DFT results

Calculations on the reaction Rh(acac)(cod)(g) → Rh(s) + CH2CO(g) + 5 C2H2(g) + CO(g) + 7/2 H2(g) (acac: acetylacetonate, cod: 1,5-cyclooctadiene) with ωB97M-V with measured sublimation enthalpies (remark: this method missed its lab check) yield an enthalpy change of the reaction at 298 K of 13.20 eV. Calculations on the reaction MoO2Cl2(g) + 3 CH3OH(g) → Mo(s) + 3 HCHO(g) + 2 HCl(g) + 2 H2O(g) with ωB97M-V with measured sublimation enthalpies (remark: this method missed its lab check) yield an enthalpy change of the reaction at 298 K of 1.81 eV.